At the PBE+D3(BJ) level, a neutral Al-on-In antisite (site 2 of 2) in In2Ga2AlAs5 [Cm] (30-atom cell, from the pure elements) (remark: doubtful: it includes the strain energy of another functional's geometry) shows a defect formation enthalpy ΔH$_{f}$ of -0.51 eV. At the PBEsol level, the (100) surface of InTe [C2/m] (11.5 Å film) shows a mean nearest-neighbor separation of 2.946 Å, a vertical distance between the film's topmost and bottommost nuclei of 9.091 Å and a shortest interatomic distance of 2.890 Å. At the LDA level, a 2D form of 2H beta-GaSe (2 monolayers) shows a conduction band minimum below the vacuum level of 4.09 eV. Measurements on GaSe (phase not stated) find an electron affinity of 3.35 eV. At the PBE level, cubic BaSrTiSnO$_{6}$ [F-43m, No. 216] shows a theoretical band-gap energy of 3.22 eV. According to PET-OMat-S (machine-learned potential), hexagonal ordered FeSn$_{0.5}$Si$_{0.5}$ [P-6m2, No. 187] has a formation enthalpy of -0.06 eV/atom. At the PBE level, monoclinic HfSnS$_{2}$Se$_{2}$ [C2, No. 5] shows a theoretical largest energy gap near the Fermi level of 1.091 eV and a theoretical highest occupied to lowest unoccupied eigenvalue gap of 1.091 eV. According to PBEsol, orthorhombic AgInTeSe [Pmm2, No. 25] has a mass per unit volume of 5.932 g/cm³, a mean nearest-neighbor separation of 2.647 Å, an avg. distance from Te to its 4 NNs of 2.764 Å and an avg. distance from Se to its 4 NNs of 2.626 Å. At the HSE03 level, monoclinic AgAlSSe (0 1 0) [Cc, No. 9] (slab thickness = 8.3 Å) shows a theoretical band-gap energy of 2.54 eV. At the PET-OMat-S (machine-learned potential) level, a neutral Al antisite on the In site (Al$_\text{In}$) in rhombohedral ScInAl$_{2}$O$_{6}$ [R3, No. 146] (40 atoms per supercell, pure elements as reference) shows a defect formation enthalpy ΔH$_{f}$ of -3.13 eV. According to PBE, tetragonal ordered AlAs$_{0.5}$P$_{0.5}$ [P-4m2, No. 115] (remark: doubtful) has a mean high-frequency relative permittivity of 8.831 and an orientationally averaged refractive index in the long-wavelength limit of 2.972. According to LDA, a neutral Pt monovacancy (V$_\text{Pt}$) in trigonal PtCuAl$_{3}$ [P3m1, No. 156] (biaxially strained by +2% in the (0001) plane, cell of 45 atoms) (remark: doubtful) has a DOS within ~0.4 eV of E$_{F}$ of 0.227 states/eV per atom. According to AM05, TiNb2MoSi8 [C222] has a DOS within ~0.4 eV of E$_{F}$ of 0.369 states/eV per atom.